First-principles data

formula, case, theory, remark, favoured charge state with the Fermi energy at the 4H-SiC VBM [e], equilibrium charge state at EF = EC in 4H-SiC [e]
Ti on Si's site with added H near the interface of nitrided SiO2 on the polar faces of 4H-SiC, "3.1 Å into 4H-SiC from interface 1, Si face (0001) of 4H-SiC against nitrided SiO2", DFT (r2SCAN), one site in one model; shallow levels aren't counted; its depth differs with its charge, 1, -1